r2SCAN gives dipotassium dodecahydrododecaborate (space group No. 202) a frequency of the strongest IR mode of 2565 1/cm, an intensity of the strongest infrared line of 3652 km/mol, a total IR intensity of 4366 km/mol and a max. polar LO freq. of 2581 1/cm. r²SCAN+rVV10 and r²SCAN gives Ba2Cd2As3 (space group No. 12) a frequency of the strongest IR mode of 154 1/cm, an intensity of the strongest infrared line of 368 km/mol, a total IR intensity of 1628 km/mol and a max. polar LO freq. of 192 1/cm. r²SCAN+U and HSE06 gives Sr6MnIn(BO3)6 (space group No. 2) a frequency of the strongest IR mode of 1176 1/cm, an intensity of the strongest infrared line of 7064 km/mol, a total IR intensity of 24288 km/mol and a max. polar LO freq. of 1368 1/cm. r²SCAN+U and HSE06 gives CrTiSbO6 (space group No. 102) a frequency of the strongest IR mode of 444 1/cm, an intensity of the strongest infrared line of 2780 km/mol, a total IR intensity of 11239 km/mol and a max. polar LO freq. of 812 1/cm. r²SCAN+U and HSE06 gives In7IrVO8 (space group No. 216) a frequency of the strongest IR mode of 381 1/cm, an intensity of the strongest infrared line of 6317 km/mol, a total IR intensity of 14561 km/mol and a max. polar LO freq. of 639 1/cm. r²SCAN+rVV10 and r²SCAN predicts that Bi2Te2Se (space group No. 11) has a frequency of the strongest IR mode of 58 1/cm, an intensity of the strongest infrared line of 970 km/mol, a total IR intensity of 2652 km/mol and a max. polar LO freq. of 167 1/cm. r²SCAN+rVV10 and HSE06 predicts that americium diiodide (space group No. 14) has a frequency of the strongest IR mode of 84 1/cm, an intensity of the strongest infrared line of 37.4 km/mol, a total IR intensity of 167 km/mol and a max. polar LO freq. of 122 1/cm. r2SCAN predicts that Mg3ZnO4 (space group No. 215) has a frequency of the strongest IR mode of 527 1/cm, an intensity of the strongest infrared line of 1839 km/mol, a total IR intensity of 4013 km/mol and a max. polar LO freq. of 690 1/cm.